With PBEsol+D3, we obtain for N substituting for O (site 2 of 4) in LaPO4 in P21/c (1 in 16) a net μ_spin per cell of 1 μ_B and a largest local spin magnetic moment μ_spin of 0.770 μ_B.